Au1 Cd1 Sb1 (F-43m, #216), (331)-oriented surface / DFT-r2SCAN / surface energy γ 0.54 J/m2
AgZn3InS5 (P1) / DFT-r2SCAN / electronic part of the relative permittivity at the r²SCAN level 5.78
CsTmCdTe3 (Cmcm) / r2SCAN+rVV10 / volumetric mass density 6.08 g/cm³ / formation energy ΔEcp relative to the most competing phases -17 meV/atom; vs experiment: density = 6.036 g/cm³ (orthorhombic, X-ray density)
Sm3AgN (Imma) / DFT-r2SCAN / cell volume per atom 23.2 Å^3/atom
Ni5 Sb1 Se2 (I4/mmm, #139) / r2SCAN+rVV10 / interlayer sliding barrier 9.04 meV Å⁻² / energy barrier for interlayer sliding at the more resistant gap if two exist 9.04 meV Å⁻²
Al1 Cu1 Sm1 (P-62m, #189) / DFT-r2SCAN / E_f -0.45 eV per atom
Ra8In8O19 (Cm), (010) surface / DFT-r2SCAN (remark: may be polar) / surface energy γ 1.09 J/m2
Lu2ScNi9 (R3m) / DFT-r2SCAN / mean energy for a set of vacant lattice sites 1.24 eV
Al6 Ni5 (P-3m1, #164) / DFT-r2SCAN / theoretical VBM–CBM gap 0.00 eV
yttrium oxynitrate (Pcca, #54) / r2SCAN+D4 / magnetization M 0.00 μ_B/atom
In1 Ir1 Zn1 (Pmmm, #47), (010)-oriented surface / DFT-r2SCAN / surface energy γ 1.16 J/m2
marcasite FeTe2 (Pnnm), Ni on Fe's site / r2SCAN, against HSE06's band edges / donor ionisation energy (EC − ED) 0.75 eV / deepest defect level measured from the nearest band edge 0.34 eV / defect PL peak position 0.71 eV / defect capture barrier Eb (classical) 2.59 eV